TiBaAs₂ (space group P6₃/mmc, no. 194), +3.6% (0001) biaxial strain
functional: DFT-r2SCAN
strain energy per atom: 20.04 meV per atom
average in-plane normal stress (+ tensile, − compressive): 3.348 GPa

NiMg₅ (space group P4/mmm, no. 123)
functional: DFT-PBEsol
remark: without LO-TO splitting
ω_max(Γ): 288 cm^-1